{"formula": "wurtzite gallium nitride", "sg": "P6_3mc", "case": "Be_i-Ca_Ga associate, charge +1, atom: Be with 3 N at 1.59 to 1.67 Å and 5 Ga at 2.21 to 2.53 Å, part of the defect", "xc": "HSE06 ΔSCF on r2SCAN geometries", "remark": "such values missed their lab check, which had only other elements", "Be 1s BE shift referenced to the beryllium-on-gallium defect with charge -1 [eV]": 1.95}